Computed values

Q: What does r2SCAN+rVV10 give for rhombohedral CaGe2P2 (#166)?
A: The density of states within about 0.2 eV of the Fermi level is 0.062 states/eV per atom.